At the optB88-vdW level, a nanosheet of Nb₂Mo₃S₇Se₃ in Cm, monoclinic (1-layer) (remark: doubtful) shows an E_vac − E_VBM of 6.18 eV. According to r2SCAN+rVV10, Sr₂AlBiO₆ (100) in I4/m, tetragonal (5.6 Å thick layer) has an E_vac − E_VBM of 5.30 eV. At the HISS level, Br substituting for Se in a sheet of SnZnSSe (11.1% Br) (remark: doubtful) shows an E_vac − E_VBM of 4.39 eV. At the r²SCAN level, the (100) surface of LiSrBi in Pnma (12.1 Å film) shows an E_vac − E_VBM of 3.81 eV. At the sX-LDA level, the (010) surface of FrSeO2F in P21/m (9.9 Å film) shows an E_vac − E_VBM of 7.53 eV. At the LDA level, the (010) face of PbTiO₃ (lead titanium oxide) in C2/m, monoclinic (3.8 Å thick layer) shows an E_vac − E_VBM of 5.79 eV. Experiment gives PbTiO3 (P4mm) an ionisation energy of 6.9 eV (valence band maximum relative to vacuum). According to LDA, PbSnSe₂ (11-20) in R-3m, rhombohedral (4.3 Å thick layer) has an E_vac − E_VBM of 4.87 eV. At the r²SCAN level, Ge₂Si₅C (010) in Cm, monoclinic (5.5 Å thick layer) (remark: doubtful: the cells may differ in a second way, such as a distortion that only some of them made, so their differences needn't come from the stated change) shows an E_vac − E_VBM of 5.06 eV. According to vdW-DF2, LaPtSbO₆ (11-20) in P312, trigonal (5.3 Å thick layer) has an E_vac − E_VBM of 6.57 eV. According to HSE06, YScCS (11-20) in P6₃mc, hexagonal (7.1 Å thick layer) has an E_vac − E_VBM of 4.02 eV. At the AM05 level, the (001) face of Mg₂C₃ (magnesium sesquicarbide) in Pnnm, orthorhombic (9.3 Å thick layer) shows an E_vac − E_VBM of 3.34 eV. At the LDA level, a neutral Ca vacancy in a sheet of Sr2CaI6 (45-atom cell) shows an E_vac − E_VBM of 6.45 eV. At the HSE06 level, RaCoO₆At (11-20) in P312, trigonal (10.4 Å thick layer) shows an E_vac − E_VBM of 6.77 eV. According to HSE06, the (010) surface of Mg2Zn3SSe4 in Cm (8.1 Å film) has an E_vac − E_VBM of 6.64 eV. At the GGA-PBEsol level, CdHg₂S₃ (100) in I-4m2, tetragonal (8.3 Å thick layer) shows an E_vac − E_VBM of 5.67 eV. According to rev-vdW-DF2, Ge₅Si (10-11) in P-62m, hexagonal (slab thickness 8.8 Å, H-passivated) has an E_vac − E_VBM of 4.80 eV. According to r²SCAN, Ni₂PtF₈ (001) in C2/m, monoclinic (12.5 Å thick layer) (remark: not the ground state) has an E_vac − E_VBM of 7.42 eV. At the HISS level, Cd₂HgTe₃ (010) in Cc, monoclinic (6.9 Å thick layer) shows an E_vac − E_VBM of 5.89 eV. According to MS0, a nanosheet of W₄MoS₆Te₄ in Cm, monoclinic (1-layer) (remark: doubtful) has an E_vac − E_VBM of 4.97 eV. At the HSE06 level, Mg₂CdZnSe₄ (010) in Cm, monoclinic (10.4 Å thick layer) shows an E_vac − E_VBM of 6.58 eV. According to HSE06, SrCuBi (11-20) in P6₃/mmc, hexagonal (9.2 Å thick layer) has an E_vac − E_VBM of 3.90 eV. According to BEEF-vdW, MgCu₂GeSe₄ (100) in I-42m, tetragonal (14.3 Å thick layer) has an E_vac − E_VBM of 6.06 eV. At the HSE06 level, a (010) film of LuYO4 (about 7 Å thick (on the ordered crystal's own axes)) shows an E_vac − E_VBM of 5.24 eV. According to r2SCAN+rVV10, Ni₂Ge₃O₈ (110) in C2/m, monoclinic (9.8 Å thick layer) has an E_vac − E_VBM of 6.61 eV.